Within r2SCAN, a Zr_Al-H_i pair in corundum (aluminium oxide) (in its lowest form at each charge) (remark: not checked against measurements) is found to have an algebraically smallest eigenvalue of Pij, the elastic dipole tensor, in the 0 charge state (positive if the crystal expands) of 14.0 eV, a middle principal value of the elastic dipole tensor Pij at q = 0 (positive = expands the crystal) of 25.4 eV and a largest eigenvalue of the defect force-dipole tensor at charge 0 (positive when the defect expands the lattice) of 25.4 eV.
A C_O-S_O pair in monoclinic hafnium dioxide (in its lowest form at each charge) was studied in HSE06 (remark: not checked against measurements), where its algebraically smallest eigenvalue of Pij, the elastic dipole tensor, in the 0 charge state (positive if the crystal expands) equals 2.3 eV, its middle principal value of the elastic dipole tensor Pij at q = 0 (positive = expands the crystal) equals 6.7 eV and its largest eigenvalue of the defect force-dipole tensor at charge 0 (positive when the defect expands the lattice) equals 25.0 eV.